Computed values

Formula & System & Method & IAO charge on Sc [e] & q(L-tart), IAO [e] & Average intrinsic atomic orbital (IAO) charge per coordinated water molecule [e] & Partial charge on the most positive H atom from intrinsic atomic orbital analysis [e] \\
\hline
[Sc(C4H5O6)(H2O)6]2+ cation in aqueous media & dodecahedral, singlet, ligand bound by 1 alcohol OH and 1 carboxyl O, protonated at alcohol O, carboxyl O and coordinated alcohol O; ligand, in any protonation state: L-tartrate & ωB97M-V/SMD//B3LYP-D4 with no outer waters & 1.45 & -0.44 & 0.17 & 0.439 \\